Computed values

| Crystal | Case | Method | Remark | Result |
|---|---|---|---|---|
| clean AlN(11-20) | reaction GaCl(g) → GaCl* (adsorption of a growth species), 1.07 nm² cell | HSE06-D3(BJ)//r2SCAN+rVV10 | not checked against measurements | adsorption energy (negative if bound) -2.40 eV |
| atomic S on the Si-terminated CoSi2(111) surface | 2.0 S atoms/nm², most stable site | r2SCAN+rVV10 on rescaled rev-vdW-DF2 geometries | the same calculation in rev-vdW-DF2 missed its lab check on pure metals; the thin clean slab is slightly more stable with its upper planes slid | binding energy of S on the surface with respect to gaseous H₂S − H₂ (negative when exothermic) -1.13 eV |
| AlMe2Cl adsorbed on fluorinated α-Al2O3(0001), with 15.3 bridging F per nm² | coverage 0.73 per nm², intact | r2SCAN+rVV10 | not checked against measurements | adsorption energy relative to half a free dimethylaluminum chloride molecule, [AlMe2Cl]2 0.30 eV |
| AlCl₃ on GaN(0001) with Cl:top-Ga = 3:4 | undissociated, 0.95 molecules/nm² | r2SCAN+rVV10 | not checked against measurements; the slab has an unscreened polarization field | adsorption energy with respect to 1/2 Al₂Cl₆(g) 0.14 eV |
| AlMe3 adsorbed on β-Si3N4(10-10) with 4.5 NH2 and 4.5 NH per nm² | undissociated, 0.76 molecules/nm² | r2SCAN+rVV10 | not checked against measurements | adsorption energy with respect to half a free trimethylaluminum dimer -1.05 eV |
| AlCl₃ over hydroxylated h-La₂O₃(0001) (hexagonal, 10.0 OH per nm²) | undissociated, 0.83 molecules/nm² | HSE06-D3//r2SCAN+rVV10 | not checked against measurements; partly dissociated, with a bond stretched by over 18%; one of several forms of this termination; the surface is metastable, as it has a lower form; a bond of the surface opens | adsorption energy with respect to 1/2 Al₂Cl₆(g) -3.60 eV |
| AlMe2Cl adsorbed on Si0.5Ge0.5(100)-(2×1), with one H on each dimer atom | undissociated, 0.82 molecules/nm² | RPBE-D3//r2SCAN+rVV10 | not checked against measurements; one random arrangement of the alloy | adsorption energy relative to half a free dimethylaluminum chloride molecule, [AlMe2Cl]2 0.00 eV |
| AlMe2Cl adsorbed on fluorinated anatase TiO2(101), with 5.2 terminal F and 5.2 bridging F per nm² | undissociated, 0.86 molecules/nm² | HSE06-D3//r2SCAN+rVV10 | not checked against measurements; a bond of the surface opens | adsorption energy relative to half a free dimethylaluminum chloride molecule, [AlMe2Cl]2 -0.11 eV |
| AlCl₃ on F-terminated wurtzite ZnO(10-10), 11.9 F per nm² | undissociated, 0.75 molecules/nm² | r2SCAN+rVV10 | not checked against measurements; the surface is metastable, as it has a lower form; at best metastable, as a reacted form is lower in r2SCAN+rVV10; a bond of the surface opens | adsorption energy with respect to 1/2 Al₂Cl₆(g) -1.68 eV |
| one Kr atom on free-standing graphene with a six-atom hole (one ring) | - | rev-vdW-DF2 on r2SCAN+rVV10 geometries | r2SCAN+rVV10 missed its lab check on the few such cases measured | adsorption energy E_ads in the physisorbed state (negative when bound) -0.127 eV |
| one O2 molecule on free-standing pristine graphene | - | rev-vdW-DF2 on r2SCAN+rVV10 geometries | r2SCAN+rVV10 missed its lab check on the few such cases measured | adsorption energy E_ads in the physisorbed state (negative when bound) -0.121 eV |
| atomic fluorine adsorbed on the silicon-terminated (10-12) surface of TaSi₂ | 1.0 F/nm², most stable site | BEEF-vdW on rescaled rev-vdW-DF2 geometries | the same calculation in rev-vdW-DF2 missed its lab check on pure metals | adsorption energy (F taken from gaseous HF minus ½ H2, negative if exothermic) -1.20 eV |
| one Ar atom on free-standing pristine monolayer 1H-MoSe2 | - | RPBE-D3(0) on r2SCAN+rVV10 geometries | r2SCAN+rVV10 missed its lab check on the few such cases measured | adsorption energy E_ads in the physisorbed state (negative when bound) -0.093 eV |
| AlMe2Cl adsorbed on Si(100)-(2×1), with one NH2 and one H on each dimer, and every NH2 on the same side of the row | undissociated, 0.85 molecules/nm² | rev-vdW-DF2//r2SCAN+rVV10 | not checked against measurements | adsorption energy relative to half a free dimethylaluminum chloride molecule, [AlMe2Cl]2 -0.87 eV |
| BH₃ on clean Co(0001) | undissociated, 1.19 molecules/nm² | RPBE | the same calculation in r2SCAN+rVV10 missed its lab check | adsorption energy with respect to 1/2 B₂H₆(g) -0.77 eV |
| AlMe3 adsorbed on Ge(100)-(2×1), with one OH and one H on each dimer, and every OH on the same side of the row | undissociated, 0.78 molecules/nm² | ωB97M-V//r2SCAN+rVV10 | not checked against measurements; at best metastable, as a reacted form is lower in r2SCAN+rVV10 | adsorption energy with respect to half a free trimethylaluminum dimer -1.07 eV |
| AlCl3 adsorbed on bare GaSb(110) | coverage 0.63 per nm², intact | RPBE-D3//r2SCAN+rVV10 | the same calculation in r2SCAN+rVV10 missed its lab check | adsorption energy with respect to 1/2 Al₂Cl₆(g) -1.01 eV |
| AlCl₃/monoclinic ZrO₂(001) adsorption system, bare surface | undissociated, 0.93 molecules/nm² | r2SCAN+rVV10 | not checked against measurements; the surface is metastable, as it has a lower form; at best metastable, as a reacted form is lower in r2SCAN+rVV10 | adsorption energy with respect to 1/2 Al₂Cl₆(g) -2.94 eV |
| AlMe3 adsorbed on α-cristobalite SiO2(101) with 4.9 Si-H per nm² | undissociated, 0.61 molecules/nm² | r2SCAN+rVV10 | not checked against measurements | adsorption energy with respect to half a free trimethylaluminum dimer -0.02 eV |
| adsorbed Si atom on the Rh(111) surface | 1.8 Si/nm², most stable site | r2SCAN+rVV10 on rescaled rev-vdW-DF2 geometries | the same calculation in rev-vdW-DF2 missed its lab check on pure metals; the slab may have a lower magnetic state | adsorption energy (Si taken from solid Si, negative if exothermic) -1.32 eV |
| atomic nitrogen adsorbed on the silicon-terminated (021) surface of ZrSi₂ | axes c < a < b, 1.6 N atoms/nm², most stable site | r2SCAN+rVV10 on rescaled rev-vdW-DF2 geometries | the same calculation in rev-vdW-DF2 missed its lab check on pure metals | Ead of N with μ_N = E(NH₃) − (3/2) E(H₂) (gas-phase molecules, negative if exothermic) -0.19 eV |
| atomic O on the Ru/Si-terminated CsCl-type RuSi(110) surface | 1.4 O/nm², most stable site | rev-vdW-DF2 | this method missed its lab check on pure metals | binding energy of O on the surface with respect to gaseous H₂O − H₂ (negative when exothermic) -0.23 eV |
| AlMe3 adsorbed on a free monolayer of MoS2, with one top S in 16 missing | coverage 0.72 per nm², intact | rev-vdW-DF2//r2SCAN+rVV10 | not checked against measurements | adsorption energy with respect to half a free trimethylaluminum dimer -0.16 eV |
| aminated m-HfO₂(001) (3.8 bridging NH₂, 3.8 bridging OH per nm²) with adsorbed AlCl₃ | undissociated, 0.95 molecules/nm² | rev-vdW-DF2//r2SCAN+rVV10 | not checked against measurements; the surface is metastable, as it has a lower form | adsorption energy with respect to 1/2 Al₂Cl₆(g) -1.60 eV |
| one H2O molecule on free-standing monolayer h-BN with a triangular nine-atom hole (six B and three N) whose 9 rim atoms each carry one H | - | r2SCAN+rVV10 | r2SCAN+rVV10 missed its lab check on the few such cases measured | adsorption energy (in its physisorption well on the way in, negative if bound) -0.530 eV; E(in-pore minimum) − E(sheet) − E(free gas) -0.53 eV; adsorption energy (in its physisorption well on the way out, negative if bound) -0.450 eV |
| AlCl₃/monoclinic WO₃(001) adsorption system, bare surface | undissociated, 0.92 molecules/nm² | HSE06-D3//r2SCAN+rVV10 | not checked against measurements | adsorption energy with respect to 1/2 Al₂Cl₆(g) -1.28 eV |
| clean GaAs(001)-β2(2×4) | reaction As2(g) → As2* (adsorption of a growth species), 2.55 nm² cell | rev-vdW-DF2//r2SCAN+rVV10 | not checked against measurements | adsorption energy E_ads (negative if bound) -1.21 eV |
| atomic oxygen adsorbed on the aluminum-terminated (100) surface of RuAl | 1.4 O/nm², most stable site | r2SCAN+rVV10 on rescaled rev-vdW-DF2 geometries | the same calculation in rev-vdW-DF2 missed its lab check on pure metals | binding energy of O on the surface with respect to gaseous H₂O − H₂ (negative when exothermic) -1.15 eV |
| atomic N on the Si-terminated hexagonal MoSi2(10-11) surface | 1.4 N atoms/nm², most stable site | RPBE on rescaled rev-vdW-DF2 geometries | the same calculation in rev-vdW-DF2 missed its lab check on pure metals | Ead of N with μ_N = E(NH₃) − (3/2) E(H₂) (gas-phase molecules, negative if exothermic) 0.72 eV |
| one Ne atom on substrate-free graphene with a hexagonal six-vacancy cluster and O_C substitutions at its 6 rim sites | - | rev-vdW-DF2 on r2SCAN+rVV10 geometries | r2SCAN+rVV10 missed its lab check on the few such cases measured | adsorption energy E_ads in the physisorbed state (negative when bound) -0.048 eV |
| atomic P on the stepped Mo(321) surface | 1.8 P/nm², most stable site | rev-vdW-DF2 | this method missed its lab check on pure metals | Ead of P with μ_P = E(PH₃) − (3/2) E(H₂) (gas-phase molecules, negative if exothermic) -2.76 eV |
| AlCl3 adsorbed on bare C54-TiSi2(001) | coverage 0.64 per nm², intact | rev-vdW-DF2 | not checked against measurements; the thin slab distorts; the surface is metastable, as it has a lower form; at best metastable, as a reacted form is lower in r2SCAN+rVV10; a bond of the surface opens | adsorption energy with respect to 1/2 Al₂Cl₆(g) -2.21 eV |